Computed values

We ran an optimally tuned hybrid with spin-orbit coupling on Cd$_3$Te$_2$S [P3m1] and found that its calculated band gap is 1.1 eV.